{"compound": "rhombohedral Sb₂Te₃", "space_group": "R-3m, rhombohedral", "system": "+1.6% uniaxial strain along [1-100]", "method": "r²SCAN+rVV10", "calculated smallest direct gap [eV]": 0.184}